Within rMS-RPBEl, InNiSn in F-43m is found to have a D(E) averaged from about 0.4 eV below to about 0.4 eV above EF of 0.374 states/eV per atom. A neutral Sc vacancy defect (Vac_Sc) (6-fold site) in Sc3C2Sb in P63/mmc (36-atom supercell) was studied in HISS (remark: doubtful: the average over energy may be far from the value at the Fermi level itself, and can even change the other way), where its D(E) averaged from about 0.4 eV below to about 0.4 eV above EF equals 0.399 states/eV per atom. Within hybrid DFT (HSE06), a neutral Mg antisite on the In site (Mg_In) in InAuPt2La3Mg2 in Amm2 (36-atom supercell) is found to have a D(E) averaged from about 0.4 eV below to about 0.4 eV above EF of 0.574 states/eV per atom. Within r2SCAN+SOC, a neutral La antisite on the Ga site (La_Ga) in GaCu3La2 in Fmmm (36-atom supercell) is found to have a D(E) averaged from about 0.4 eV below to about 0.4 eV above EF of 0.800 states/eV per atom.